Simulation summary

Cr6AgSe8 in R-3, no. 148 by SevenNet-l3i5 (machine-learned potential) -> C44 20.24 GPa, Poisson's ratio ν_H in the Hill approximation 0.350, aggregate compressional wave velocity V_P 3.675 km/s, polycrystalline shear wave velocity 1.765 km/s, Debye temperature from elastic constants 222.1 K
K3TeF in Pm-3m, no. 221 by r2SCAN -> C44 14.22 GPa, Poisson's ratio ν_H in the Hill approximation 0.225, aggregate compressional wave velocity V_P 3.845 km/s, polycrystalline shear wave velocity 2.289 km/s, Debye temperature from elastic constants 245.5 K
Sn3GeS4 in R3m, no. 160 by PBEsol -> C44 35.94 GPa, Poisson's ratio ν_H in the Hill approximation 0.325, aggregate compressional wave velocity V_P 3.787 km/s, polycrystalline shear wave velocity 1.929 km/s, Debye temperature from elastic constants 225.4 K
TaB in Fm-3m by r2SCAN -> C44 132.5 GPa, Poisson's ratio ν_H in the Hill approximation 0.236, aggregate compressional wave velocity V_P 6.080 km/s, polycrystalline shear wave velocity 3.575 km/s, Debye temperature from elastic constants 514.7 K
Sc4RhPd2Ga in R-3m, no. 166 by MACE-MPA-0 (machine-learned potential) -> C44 35.05 GPa, Poisson's ratio ν_H in the Hill approximation 0.322, aggregate compressional wave velocity V_P 4.771 km/s, polycrystalline shear wave velocity 2.446 km/s, Debye temperature from elastic constants 310.9 K
CdGaSbTe in R3m by PET-OMAD-S (machine-learned potential) -> C44 18.29 GPa, Poisson's ratio ν_H in the Hill approximation 0.284, aggregate compressional wave velocity V_P 3.473 km/s, polycrystalline shear wave velocity 1.907 km/s, Debye temperature from elastic constants 200.9 K
CdSiF6 in R-3, no. 148 by PET-MAD-S 1.6 (machine-learned potential) -> C44 37.22 GPa, Poisson's ratio ν_H in the Hill approximation 0.191, aggregate compressional wave velocity V_P 3.604 km/s, polycrystalline shear wave velocity 2.228 km/s, Debye temperature from elastic constants 317.0 K
BaAu3Ga in I4mm, no. 107 by MACE-MPA-0 (machine-learned potential) -> C44 15.51 GPa, Poisson's ratio ν_H in the Hill approximation 0.379, aggregate compressional wave velocity V_P 2.648 km/s, polycrystalline shear wave velocity 1.170 km/s, Debye temperature from elastic constants 135.5 K
CoAl2 in Fm-3m by vdW-DF3-opt1 -> C44 49.10 GPa, Poisson's ratio ν_H in the Hill approximation 0.314, aggregate compressional wave velocity V_P 6.745 km/s, polycrystalline shear wave velocity 3.511 km/s, Debye temperature from elastic constants 477.6 K
Sr3Sc2O6 in I4/mmm, no. 139 by MACE-MPA-0 (machine-learned potential) -> C44 44.81 GPa, Poisson's ratio ν_H in the Hill approximation 0.286, aggregate compressional wave velocity V_P 6.173 km/s, polycrystalline shear wave velocity 3.377 km/s, Debye temperature from elastic constants 450.4 K
Ru2Rh2Cu2AlGa in P4mm, no. 99 by PET-OMat-S (machine-learned potential) -> C44 116.1 GPa, Poisson's ratio ν_H in the Hill approximation 0.330, aggregate compressional wave velocity V_P 5.399 km/s, polycrystalline shear wave velocity 2.719 km/s, Debye temperature from elastic constants 382.3 K
Pb3CdSe4 in R-3m, no. 166 by PET-OMAD-S (machine-learned potential) -> C44 30.22 GPa, Poisson's ratio ν_H in the Hill approximation 0.330, aggregate compressional wave velocity V_P 3.126 km/s, polycrystalline shear wave velocity 1.574 km/s, Debye temperature from elastic constants 175.7 K
NbAuIn in P6_3/mmc, no. 194 by PET-MAD-S 1.6 (machine-learned potential) -> C44 49.90 GPa, Poisson's ratio ν_H in the Hill approximation 0.346, aggregate compressional wave velocity V_P 4.350 km/s, polycrystalline shear wave velocity 2.111 km/s, Debye temperature from elastic constants 265.8 K
Mn5AlSi4 in P4/mmm by PET-OMat-S (machine-learned potential) (remark: doubtful: it relaxed to a cell whose proportions differ from the given one's by over 8%) -> C44 90.73 GPa, Poisson's ratio ν_H in the Hill approximation 0.355, aggregate compressional wave velocity V_P 6.356 km/s, polycrystalline shear wave velocity 3.015 km/s, Debye temperature from elastic constants 448.0 K
Zr2RuGe2 in P4/mbm, no. 127 by PET-OMat-S (machine-learned potential) -> C44 99.38 GPa, Poisson's ratio ν_H in the Hill approximation 0.249, aggregate compressional wave velocity V_P 5.810 km/s, polycrystalline shear wave velocity 3.358 km/s, Debye temperature from elastic constants 425.8 K
Au2AgSb in P4/mmm, no. 123 by PET-MAD-S 1.6 (machine-learned potential) -> C44 9.78 GPa, Poisson's ratio ν_H in the Hill approximation 0.466
MnS in P63/mmc by CHGNet 0.3.0 (machine-learned potential) (remark: not the ground state; doubtful: it relaxed to a cell whose proportions differ from the given one's by over 8%) -> C44 31.96 GPa, Poisson's ratio ν_H in the Hill approximation 0.396, aggregate compressional wave velocity V_P 5.946 km/s, polycrystalline shear wave velocity 2.467 km/s, Debye temperature from elastic constants 353.5 K; vs measured: MnS (NaCl type, Fm-3m): Debye temperature = 419 K (from elastic constants)
Cu3Au-type ScIr3, at 2 GPa by r2SCAN -> C44 184.6 GPa, Poisson's ratio ν_H in the Hill approximation 0.303, aggregate compressional wave velocity V_P 5.045 km/s, polycrystalline shear wave velocity 2.684 km/s, Debye temperature from elastic constants 362.6 K
Fe4CoPd3 in P4/mmm, no. 123 by PET-OMat-S (machine-learned potential) -> C44 92.72 GPa, Poisson's ratio ν_H in the Hill approximation 0.319, aggregate compressional wave velocity V_P 5.037 km/s, polycrystalline shear wave velocity 2.595 km/s, Debye temperature from elastic constants 365.7 K
Ga3PBiSb in P3m1, no. 156 by PET-OMat-S (machine-learned potential) -> C44 23.87 GPa, Poisson's ratio ν_H in the Hill approximation 0.263, aggregate compressional wave velocity V_P 3.768 km/s, polycrystalline shear wave velocity 2.137 km/s, Debye temperature from elastic constants 232.8 K
LuScO3 in R3c by HSE06 -> C44 86.29 GPa, Poisson's ratio ν_H in the Hill approximation 0.287, aggregate compressional wave velocity V_P 6.302 km/s, polycrystalline shear wave velocity 3.445 km/s, Debye temperature from elastic constants 492.1 K
Ba2FeCoO6 in Fm-3m, no. 225 by PBEsol -> C44 115.0 GPa, largest on-site spin moment 2.621 Bohr magnetons, Poisson's ratio ν_H in the Hill approximation 0.249, aggregate compressional wave velocity V_P 6.230 km/s, polycrystalline shear wave velocity 3.600 km/s, Debye temperature from elastic constants 524.1 K
MgCoSn2O6 in R3, no. 146 by SevenNet-l3i5 (machine-learned potential) -> C44 46.02 GPa, Poisson's ratio ν_H in the Hill approximation 0.323, aggregate compressional wave velocity V_P 5.994 km/s, polycrystalline shear wave velocity 3.065 km/s, Debye temperature from elastic constants 449.9 K
KMgAsO4 in I-4, no. 82 by SevenNet-0 (machine-learned potential) -> C44 12.77 GPa, Poisson's ratio ν_H in the Hill approximation 0.332, aggregate compressional wave velocity V_P 4.709 km/s, polycrystalline shear wave velocity 2.364 km/s, Debye temperature from elastic constants 299.4 K